{"compound": "HF/trifluoroacetic acid at 260 °C and 3000 Pa", "method": "B3LYP-D3(BJ)", "remark": "the pressure is the additive's, beside 1,000 Pa of HF", "nitride-surface TS energy for the helper-assisted pathway [eV]": -0.45, "oxide TS energy (with additive) [eV]": 0.26}